Calculated properties

Within AMSET without the carriers' screening of phonons (r2SCAN's bands fitted to HSE06's, with spin-orbit coupling), CuPt-ordered GaAs0.5P0.5 is found to have a Fröhlich scattering fraction for holes in the impurity-free crystal at 600 K of 86 %, a thermoelectric power factor (PF) anisotropy ratio, best/worst axis, with hole doping optimized for the best axis (AMSET, T = 600 K) of 1.3, a maximum p-type power factor along the best axis at 600 K from AMSET of 34.5 μW/(cm K²), a σ (p = 10¹⁹ cm⁻³, 600 K, AMSET) of 108 S/cm and an AMSET-calculated mobility at 600 K for a hole concentration of 10¹⁹ cm⁻³ of 67 cm² V⁻¹ s⁻¹.

Within HSE06, CaCd2ZnSe4 (I-42m) is found to have a calculated min. direct gap of 2.23 eV.

Cd3MnTe4 (Pmm2) was studied in r2SCAN+rVV10, with PBEsol+U's ε∞, where its maximum phonon frequency ω_max at Γ (with NAC) equals 199 cm⁻¹.

ordered Mg0.5Cd0.5O (R-3m) was studied in HSE06, where its calculated min. direct gap equals 3.44 eV, its calculated fundamental gap including spin–orbit effects equals 2.95 eV, its crystallographic density Dx equals 6.27 g/cm³ and its energy relative to the most stable decomposition products equals 60 meV per atom.